First-principles data

Calculations on triclinic Li7TlAg32F40(0 1 1) surface (P1) with r2SCAN (remark: may be polar) yield a surface energy of 0.5 J/m2.
Calculations on rhombohedral RbSc(CO3)2(10-14) surface (R-3) with r2SCAN yield a surface energy of 0.5 J/m2.
With r²SCAN+rVV10, we obtain for tetragonal Ta2Ir2GaSb(1 1 0) surface (I-42d) a surface energy of 2.6 J/m2.
Calculations on rhombohedral Na2Ba2O3 (R-3m) with r²SCAN+rVV10 yield a bulk modulus of 69 GPa.
Calculations on Hf5ZrZn6 (Cmmm) with r2SCAN yield a magnetic moment of 0.0 μB/atom.
Calculations on Sc17Ti4Ta4C21 (P-1) with r2SCAN (remark: the magnetic order is undecided) yield a magnetic moment of 0.1 μB/atom.
With r²SCAN+U, we obtain for Ac3FeAl2O9 (C2/m) a volume of 12 Å³/atom.
Calculations on hexagonal La6Ga2Ge (P-62m) with r2SCAN yield a shear modulus of 16 GPa and a Young's modulus of 42 GPa.
With HSE06+D3, we obtain for rhombohedral MgIn2Te4 (magnesium indium telluride) (R-3m) a calculated band gap of 1.1 eV.
Calculations on LiGdH2O (Pnma) with r2SCAN yield a density of 5.89 g/cm³, an energy above competing phases of 89 meV/atom and a cohesive energy of 4.17 eV/atom.
Calculations on rhombohedral Ni6Mo2Sb2O17 (R32) with r²SCANh yield a calculated least direct gap of 3.71 eV, a calculated band gap with spin-orbit coupling of 3.69 eV, a density of 5.53 g/cm³ and an energy above competing phases of 44 meV/atom.
Calculations on rhombohedral Mg2GaSbO6 (R3) with r²SCAN+rVV10 yield a shear modulus of 99 GPa and a Young's modulus of 252 GPa.